DFT results

Q: What does r2SCAN+SOC give for Ba1 Cu2 Pt3 (space group #191)?
A: The computed band gap is 0.00 eV.

Task: estimate the DFT (PBEsol) result for Br5 Cl1 Cr1 Cs2 (space group #107) (no spin).
Answer: computed band gap 0.00 eV

Q: What does HSE06 hybrid DFT give for indium pyrosilicate (space group #11)?
A: The computed band gap is 4.16 eV.

Task: estimate the mTASK result for Ga1 Sb1 Se1 (space group #8).
Answer: computed band gap 2.22 eV

Q: What does r2SCAN+SOC give for Ag1 Au1 Pd6 (space group #123) (on the lattice of Pd6AuCu)?
A: The computed band gap is 0.00 eV.

Q: What does r2SCANh give for Cs2 Se4 U1 (space group #139)?
A: The computed band gap is 0.94 eV.

Task: estimate the GW (G₀W₀@PBEsol) result for Cl2 H1 Na1 (space group #58) (+4.5% uniaxial strain along [010], other dimensions held).
Answer: computed band gap 8.19 eV

Task: estimate the DFT-LDA result for Al4 Cu1 Ni1 (space group #12).
Answer: computed band gap 0.00 eV

Task: estimate the r2SCAN meta-GGA result for Ti5Al11 (space group P4mm).
Answer: computed band gap 0.00 eV

Task: estimate the HSE06 hybrid DFT result for Zn4Cu3 (space group I4/mmm) (-1.5% uniaxial strain along [110]).
Answer: computed band gap 0.00 eV

Q: What does HISS give for Al5 Pt2 Ta1 (space group #139) (on the lattice of TaNi2Al5)?
A: The computed band gap is 0.00 eV.

Q: What does WC give for Ge1 O8 Sn1 Zn4 (space group #12)?
A: The computed band gap is 1.06 eV.

Task: estimate the r2SCAN meta-GGA result for Nb2VSiGe5 (space group C2).
Answer: computed band gap 0.00 eV

Task: estimate the DFT-LDA result for XeF2 (space group I4/mmm) (+0.75% uniaxial strain along [001]).
Answer: computed band gap 2.16 eV

Q: What does HSE12 give for Ce2 Ir3 Pd1 Si4 (space group #115)?
A: The computed band gap is 0.00 eV.

Experiment gives unstrained BaZrO3 (cubic perovskite, Pm-3m) a band gap of 5.3 eV.
Q: What does HSE06 hybrid DFT give for barium zirconium oxide (space group #140) (+6.75% shear strain between [110] and [001])?
A: The computed band gap is 4.44 eV.